Within PBEsol, rhombohedral Sn4Pd3 (space group R-3m, #166) is found to have a lowest zone-centre optic mode frequency (negative when imaginary) of 61.54 cm^-1.